When K3B2TaNb2O12 (space group Amm2, #38) is calculated with MACE-MPA-0 (machine-learned potential), the formation energy is -2.69 eV/atom.
When Na substituting for Sr in Sr2TiRuO6 (space group P4/mmm) (1 in 8) is calculated with LDA, the lattice constant a is 5.464 Å, the lattice constant c is 3.803 Å, the mean distance from the doped site to its 12 nearest neighbours is 2.743 Å and the change in volume per atom is -0.768 %.
When the (10-10) surface of SiAl2 (space group P-3m1) (22.2 Å film) is calculated with PBE, the density of states within about 0.2 eV of the Fermi level is 0.396 states/eV per atom.
We ran HSE06@PBE on germanium carbide (space group P-6m2, #187) and found that its calculated band gap is 2.11 eV.
We ran PBE+D3(BJ) on an atomically thin sheet of alpha-stannous oxide (5-layer slab) and found that its cleavage energy is 0.59 J/m2.
We ran HSE06+D3(BJ) on ordered Cs0.5Li0.5Br0.5Cl0.5 (space group P4/nmm, #129) and found that its calculated band gap is 5.26 eV.
We ran PBE on the neutral O self-interstitial in InSi2TaO8 (space group I-4m2, #119) (36-atom cell, chemical potentials of the pure elements) and found that its formation energy is 2.53 eV.
We ran LDA on a (11-20)-oriented surface of Sn2CGe (space group R3m, #160) (7.7-Å-thick slab) and found that its electron affinity is 4.32 eV.
We ran PBEsol on the (100) surface of NbTiO4 (space group Cmmm) (10.0 Å film) and found that its density of states within about 0.2 eV of the Fermi level is 0.451 states/eV per atom.
When a neutral O vacancy (site 2 of 6) in WReO6 (space group Cmmm) (24-atom cell) is calculated with revTPSS, the density of states within about 0.4 eV of the Fermi level is 0.323 states/eV per atom.
When a neutral vacant P site (next to 3 B and 1 Ga) in GaBP2 (space group R3m, #160) (28-atom simulation cell) is calculated with r2SCAN, the largest spin moment on one atom is 0.054 μB.
When a P-for-S substitution (site 2 of 3) in ordered SnS1.75Se0.25 (space group R3m, #160) (1 out of 14) is calculated with LDA, the lattice constant a is 7.358 Å, the lattice constant c is 17.60 Å, the mean distance from the doped site to its 3 nearest neighbours is 2.569 Å and the change in volume per atom is 0.204 %.
We ran r2SCAN on a (001)-oriented surface of Al2Si2O7 (space group C2/c, #15) (4.4-Å-thick slab) and found that its mean distance to the nearest neighbour is 1.622 Å, its distance between the film's outermost nuclei is 3.457 Å and its shortest distance between two atoms is 1.599 Å.
When ZnSiN2 (space group R3m) is calculated with PET-OMAD-S (machine-learned potential), the lowest optical phonon at the zone centre (negative if imaginary) is 179.2 cm⁻¹.
When a C-for-N substitution (site 6 of 8) in ordered Ge0.5Si2.5N4 (space group Pm, #6) (1 out of 16) is calculated with PBEsol, the net spin moment of the cell is 1 μB and the largest spin moment on one atom is 0.341 μB.
In experiments on bulk GeBiSbTe4 (trigonal, R-3m), the band gap is 0.2 eV. We ran r²SCAN+rVV10 on an atomically thin sheet of GeBiSbTe4 (space group R3m, #160) (1-layer) and found that its calculated smallest direct gap is 0.737 eV.